Simulation summary

Formula	Case	Theory	Remark	Ideal coercive field from the steepest point of the switching energy profile, forward [MV/cm]	Intrinsic coercive field for backward switching, from the steepest slope of the energy path [MV/cm]
indium-doped HfO2 in the polar Pca2_1 phase, In on 6.25% of cation sites with compensating V_O on 1.56% of O sites	uniform cation-plane-crossing switching path through Pbcm (oxygen crosses), (111) film, ε_biax = -2%, one quasirandom Hf30In2O63 cell	r²SCAN+rVV10	this method missed its lab check; real films switch at far lower fields	21.5	18.6
ZnS (wurtzite), Ca content 4.17% of cation sites	zero stress, single Zn46Ca2S48 SQS, homogeneous polarization switching via the nonpolar h-BN-like phase	DFT-PBEsol	the same calculation in r2SCAN+rVV10 missed its lab check; real films switch at far lower fields	33.5	33.0
calcium-doped HfO2 in the polar Pca2_1 phase, Ca on 6.25% of cation sites with compensating V_O on 3.12% of O sites	-2% biaxially strained (111) film, disorder represented by a single Hf30Ca2O62 SQS, concerted polarization flip along the tetragonal pathway	DFT (LDA)	the same calculation in r2SCAN+rVV10 missed its lab check; the tetragonal structure is distorted; real films switch at far lower fields	11.6	12.9
wurtzite AlN alloyed with Zn and Ti at 8.33% and 8.33% of the cation sites, respectively	(0001) layer under equibiaxial strain of 0%, one Al40Zn4Ti4N48 special quasi-random cell, domain-wall-free polarity inversion through the h-BN-like layered structure	DFT (LDA)	the same calculation in r2SCAN+rVV10 missed its lab check; real films switch at far lower fields	29.5	29.0
polar HfO2 (Pca2_1, No. 29) with 12.5% Y occupancy of the cation positions, the dopants grouped on adjoining sites and 3.12% of the O positions left empty to compensate	stress-free Hf28Y4O62 supercell, uniform polarization switching through the Pbcm phase, oxygen passing through the cation planes	DFT (LDA)	the same calculation in r2SCAN+rVV10 missed its lab check; real films switch at far lower fields	23.0	34.2
noncentrosymmetric orthorhombic Pca2₁ polymorph of ZrO2	(101) film, +1% biaxial strain, homogeneous switching via Pbcm with O crossing the cation planes	DFT (LDA)	the same calculation in r2SCAN+rVV10 missed its lab check; real films switch at far lower fields	16.0	15.8
polar orthorhombic (Pca21) Hf0.5Zr0.5O2 with Mg on 6.25% of the cation sites and compensating vacancies on 3.12% of the O sites	(001) film at -2% biaxial strain, one quasi-random Hf15Zr15Mg2O62 cell, uniform polarization reversal with oxygen crossing the cation planes, through Pbcm	DFT (LDA)	the same calculation in r2SCAN+rVV10 missed its lab check; real films switch at far lower fields	24.5	14.4
wurtzite-structure ZnO with 4.17% cation-site occupancy by titanium and 4.17% charge-compensating metal-site vacancies	zero stress, single Zn44Ti2O48 SQS, homogeneous polarization switching via the nonpolar h-BN-like phase	DFT-PBEsol	the same calculation in r2SCAN+rVV10 missed its lab check; real films switch at far lower fields	12.0	12.0
polar orthorhombic (Pca21) Hf0.5Zr0.5O2	(101) film at -3% biaxial strain, one quasi-random Hf16Zr16O64 cell, uniform polarization reversal with oxygen crossing the cation planes, through Pbcm	DFT-PBEsol	the same calculation in r2SCAN+rVV10 missed its lab check; real films switch at far lower fields	13.2	13.4
polar orthorhombic (Pca21) Hf0.5Zr0.5O2 with Ba on 3.12% of the cation sites and compensating vacancies on 1.56% of the O sites	(111) film at 0% biaxial strain, one quasi-random Zr16Hf15BaO63 cell, uniform polarization reversal with the polar and spacer layers swapping roles	r²SCAN+rVV10	this method missed its lab check; real films switch at far lower fields	12.2	10.2
yttrium-doped Hf0.75Zr0.25O2 in the polar Pca2_1 phase, Y on 12.5% of cation sites with compensating V_O on 3.12% of O sites	fully relaxed, one Hf21Zr7Y4O62 SQS, uniform switching through the tetragonal P4_2/nmc structure	r²SCAN+rVV10	this method missed its lab check; real films switch at far lower fields	8.2	3.3
Zn0.67Mg0.33O (wurtzite), Sr content 4.17% of cation sites	zero stress, single Zn30Mg16Sr2O48 SQS, homogeneous polarization switching via the nonpolar h-BN-like phase	DFT (LDA)	the same calculation in r2SCAN+rVV10 missed its lab check; real films switch at far lower fields	11.9	12.6